Calculated properties

| compound | case | functional | remark | O 1s core-level shift (CLS) averaged over 31 sites and referenced to the mean O binding energy in the defect-free film [eV] | O 1s chemical shift with respect to the average O 1s binding energy in the defect-free film, lowest of 31 sites [eV] | O 1s core-level binding energy shift relative to the O average in the defect-free film (maximum over 31 sites) [eV] | relative O 1s binding energy (O mean in the defect-free film set to zero), mean across the 3 sites with 2 Ga + 1 Zn coordination [eV] | relative O 1s binding energy (O mean in the defect-free film set to zero), mean across the 4 sites with 2 In + 1 Ga coordination [eV] | relative O 1s binding energy (O mean in the defect-free film set to zero), mean across the 3 sites with 3 In + 1 Zn coordination [eV] |
|---|---|---|---|---|---|---|---|---|---|
| amorphous InGaZnO4 of low density (4.75 g/cm³) | O atom (of those within 4 Å) whose 1s level changes most at an O vacancy (charge +2) | r²SCAN ΔSCF | not checked against measurements; a learned potential made the glass; without the cell's charged background, about 0.2 eV higher per unit of positive charge; some sites aren't minima in HSE06; some sites include a lasting rearrangement of the glass | 0.54 | -0.29 | 1.13 | 0.75 | 0.22 | 0.08 |